a-InGaZnO₄:H_i, 168-atom model no. 8
functional: DFT-r2SCAN
remark: a learned potential made the glass; the activation energy is too high, to judge by measurements; corrected for the glass's own relaxation
percolation barrier for migration, referenced to the deepest site, charge +1: 1.37 eV

O vacancy in amorphous In–Ga–Zn–O with a cation ratio In:Ga:Zn of 2:1:1, 171-atom model no. 1
functional: HSE06 (relaxed in HSE06)
remark: a learned potential made the glass; not checked against measurements; corrected for the glass's own relaxation
percolation barrier for migration, referenced to the deepest site, charge +2: 1.50 eV

H_i defect in amorphous In-Ga-Zn oxide, cation ratio In:Ga:Zn = 3:2:1, 174-atom model no. 2
functional: DD-PBE0
remark: a learned potential made the glass; the activation energy is too high, to judge by measurements
percolation barrier for migration, referenced to the deepest site, charge +1: 1.08 eV

H at an interstitial site in amorphous In-Zn oxide (In:Zn = 2:1 at. ratio), 168-atom model no. 8
functional: DFT-HSE06
remark: a learned potential made the glass; the activation energy is too high, to judge by measurements; corrected for the glass's own relaxation
percolation barrier for migration, referenced to the deepest site, charge +1: 1.34 eV

H_i defect in amorphous In-Ga-Zn oxide, cation ratio In:Ga:Zn = 1:1:2, 162-atom model no. 7
functional: DD-PBE0
remark: a learned potential made the glass; the activation energy is too high, to judge by measurements; corrected for the glass's own relaxation
percolation barrier for migration, referenced to the deepest site, charge +1: 1.28 eV